First-principles data

Cd1 S4 Zn3 (I-42m, tetragonal) by r2SCAN's bands and phonons, by Fröhlich's formula => Fröhlich coupling α of the more strongly coupled carrier, with r2SCAN's phonons 1.2